At the DFT (PBEsol) level, In2NP (space group P3m1) (remark: without LO-TO splitting) shows a top optical phonon of 524 cm⁻¹.
In experiments on unstrained CrSi2 (C40, P6222), the density is 4910 kg/m³, or 4.91 g/cm³. In experiments on unstrained CrSi2 (hexagonal, P6222), a = 4.422, c = 6.351 Å. According to r2SCAN meta-GGA, C40 CrSi2 (space group P6222) (-1.5% biaxial strain in the (0001) plane) has a lattice constant a of 4.300 Å, a lattice constant c of 6.362 Å, a density of 5.290 g/cm³, a mean distance to the nearest neighbour of 2.456 Å, a shortest distance from Cr to its first shell of neighbours of 2.458 Å and a longest distance from Cr to its first shell of neighbours of 2.487 Å.
At the DFT (PBEsol) level, GeMoSi (space group F222) shows a longitudinal speed of sound in a polycrystal of 6.539 km/s, a transverse speed of sound in a polycrystal of 3.634 km/s and an elastic Debye temperature of 499.3 K.
According to r2SCAN meta-GGA, Fe4ScTi (space group F-43m) (remark: doubtful) has a volume of 14.0 Å³ per atom.
According to DFT (PBEsol), Be2S3TeZn2 (space group Cm) has a volume of 18.4 Å³ per atom.
At the HSE06 hybrid DFT level, AlGa3N3Sb (space group Cm) (+2.4% equibiaxial strain in (001)) shows a theoretical smallest direct gap of 0.708 eV, an energy relative to the unstrained cell of 8.765 meV/atom and a mean in-plane stress, positive in tension of 3.981 GPa.
At the HSE06 hybrid DFT level, MoNbW4 (space group C2/m) (at 6 GPa) shows a volume of 15.7 Å³ per atom.
At the DFT (PBEsol) level, Ba3As2 (tribarium diarsenide) (space group P-3m1) shows a highest zone-centre vibration of the computed cell of 134.0 cm⁻¹.
At the SOGGA level, tetragonal yttrium dicarbide (space group I4/mmm) (+2% equibiaxial strain in (001)) shows a lowest optical phonon at the zone centre (negative if imaginary) of 312.7 cm⁻¹.
According to TASK, CuGeSbTe (space group R3m) has a density of states within about 0.2 eV of the Fermi level of 0.132 states/eV per atom.
According to HSE06+D3(BJ), 1T-vanadium(IV) sulfide (space group P-3m1) (-1.2% uniaxial strain parallel to [11-20]) has a lowest optical phonon at the zone centre (negative if imaginary) of 208.4 cm⁻¹.
At the vdW-DF-cx level, AgSi2Y3Zn3 (space group P-62m) shows a density of states within about 0.2 eV of the Fermi level of 0.280 states/eV per atom.